## initially bare amorphous InGaZnO4, then modified (added HCl: 3.4 per nm²), recoil ejection of Cl from the surface, kick along the outward normal to the Cl atom, which has 1 Cl-In bond to the surface and lies 0.01 Å below the highest atom, 1.16 nm² cell at 0 K
r2SCAN molecular dynamics results
remark: not checked against measurements; a learned potential made the glass
est. post-escape outward K.E. of Cl (recoil energy 5.969 eV): 1.40 eV

## bare m-HfO2(-111) surface with HCl added (0.8 per nm²), recoil ejection of Cl from the surface, kick along the outward normal to the Cl atom, which has 3 Cl-Hf bonds to the surface and is outermost, 1.31 nm² cell at 0 K
r2SCAN molecular dynamics results
remark: not checked against measurements; it probably comes clear as an ion, and the cost of making it neutral is counted
est. post-escape outward K.E. of Cl (recoil energy 6.194 eV): 0.14 eV